AgMnSe2 (space group No. 160), (11-20) face, 5.5 Å film / HSE06 (remark: not the ground state) / magnetization M 1.00 μ_B/atom
KCeSe4 (space group No. 125), (100) face, 12.5 Å film / PBEsol / magnetization M 0.17 μ_B/atom
CoNi4 (space group No. 87), (110) face, 7.8 Å film / HSE06 / magnetization M 1.12 μ_B/atom
VMoO5 (space group Cm), (010) surface, 3.7 Å film / BLYP / magnetization M 0.14 μ_B/atom
Fe8Al3 (space group No. 166), (10-11) face, 3.4 Å film / r2SCAN / magnetization M 1.98 μ_B/atom
La6GaSn2, (10-10) film, about 7 Å thick (on the ordered crystal's own axes), with Ce for the outermost La / PBEsol / magnetization M 0.43 μ_B/atom
LaMn2SiN (space group No. 63), (100) face, 5.7 Å film / HSE06 (remark: not the ground state) / magnetization M 1.29 μ_B/atom
CoPd2 (space group No. 71), (001) face, 16.2 Å film / BEEF-vdW / magnetization M 0.90 μ_B/atom
Mn3Cr5Co4Ge4 (space group No. 215) / MS-PBEl (remark: doubtful) / magnetization M 0.44 μ_B/atom
La5CS4, thin film exposing the (110) face, about 13 Å thick ({210} on the underlying cubic axes), with Gd for the outermost La / PBEsol / magnetization M 0.70 μ_B/atom
Tl2ReCl2Br4 (space group C2/m) / optB86b-vdW (remark: not the ground state) / magnetization M 0.33 μ_B/atom
Tl2MnSiSe4 (space group No. 121), (100) face, 4.0 Å film / PBEsol (remark: not the ground state) / magnetization M 0.62 μ_B/atom